Within AMSET without the carriers' screening of phonons (r2SCAN's bands fitted to HSE06's, with spin-orbit coupling), chalcopyrite copper aluminum diselenide in I4̄2d, No. 122 is found to have a Seebeck coefficient calculated with AMSET at 900 K and an electron concentration of 10¹⁹ cm⁻³ of -220 μV/K and a 1/τ_POP (electrons, pure crystal, 900 K) of 67.6 per ps.
Lu₆WO₁₂ (lutetium tungsten oxide) in R3̄, No. 148 (temperature: 900, bands: hse06, carriers: electrons, doping: 19) was studied in AMSET without the carriers' screening of phonons (r2SCAN's bands fitted to HSE06's, with spin-orbit coupling), where its Seebeck coefficient calculated with AMSET at 900 K and an electron concentration of 10¹⁹ cm⁻³ equals -601 μV/K, its (S²σ)_max (n-type, T = 900 K, AMSET) equals 0.2 μW/(cm K²), its maximum n-type power factor along the best axis at 900 K (AMSET) equals 0.4 μW/(cm K²), its AMSET peak σS² along the most favourable axis divided by σS² along the least favourable axis at equal n-type doping and 900 K equals 2.1 and its peak n-type ZT at 900 K with an assumed lattice thermal conductivity equals 0.02.
NaAgGa₂O₄ (sodium silver gallium oxide) in P3̄m1, No. 164 (temperature: 900, bands: hse06, carriers: electrons, doping: 19) was studied in AMSET without the carriers' screening of phonons (r2SCAN's bands fitted to HSE06's, with spin-orbit coupling), where its Seebeck coefficient calculated with AMSET at 900 K and an electron concentration of 10¹⁹ cm⁻³ equals -305 μV/K, its (S²σ)_max (n-type, T = 900 K, AMSET) equals 2.0 μW/(cm K²), its maximum n-type power factor along the best axis at 900 K (AMSET) equals 2.1 μW/(cm K²), its AMSET peak σS² along the most favourable axis divided by σS² along the least favourable axis at equal n-type doping and 900 K equals 1.1 and its peak n-type ZT at 900 K with an assumed lattice thermal conductivity equals 0.17.
Ba₃W₂O₉ (barium tungsten oxide) in R3̄c, No. 167 (temperature: 900, bands: hse06, carriers: electrons, doping: 19) was studied in AMSET without the carriers' screening of phonons (r2SCAN's bands fitted to HSE06's, without spin-orbit coupling), where its Seebeck coefficient calculated with AMSET at 900 K and an electron concentration of 10¹⁹ cm⁻³ equals -595 μV/K, its (S²σ)_max (n-type, T = 900 K, AMSET) equals 0.7 μW/(cm K²), its maximum n-type power factor along the best axis at 900 K (AMSET) equals 0.9 μW/(cm K²), its AMSET peak σS² along the most favourable axis divided by σS² along the least favourable axis at equal n-type doping and 900 K equals 1.3 and its peak n-type ZT at 900 K with an assumed lattice thermal conductivity equals 0.06.
CuPt-ordered Ga₀.₅Al₀.₅As in R3m, No. 160 was studied in AMSET without the carriers' screening of phonons (r2SCAN's bands fitted to HSE06's, with spin-orbit coupling), where its Seebeck coefficient calculated with AMSET at 900 K and an electron concentration of 10¹⁹ cm⁻³ equals -280 μV/K, its 1/τ_POP (electrons, pure crystal, 900 K) equals 32.6 per ps, its polar optical phonon (POP) fraction of intrinsic electron scattering at 900 K equals 85 % and its AMSET n-type conductivity at 900 K for n = 10¹⁹ cm⁻³ equals 246 S/cm.
Within AMSET without the carriers' screening of phonons (r2SCAN's bands fitted to HSE06's, with spin-orbit coupling), As₂Te₂Se in R3̄m, No. 166 is found to have a Seebeck coefficient calculated with AMSET at 900 K and an electron concentration of 10¹⁹ cm⁻³ of -340 μV/K and a 1/τ_POP (electrons, pure crystal, 900 K) of 91.3 per ps.